DFT results

- CuGe2LaPt (P4/nmm, tetragonal): r²SCAN interband ε2 at 0.5 eV 49, interband ε2 at 0.75 eV 31, interband ε2 at 1 eV 20, interband ε2 at 1.25 eV 17, interband ε2 at 1.5 eV 16, interband ε2 at 2 eV 14
- Ag5Zn (R32, rhombohedral): r²SCAN interband ε2 at 3 eV 1.9, interband ε2 at 5 eV 3.7